Simulation summary

DFT-PBEsol run on FeNi4Cu3 (space group P4/mmm) finished: volume = 10.8 Å³ per atom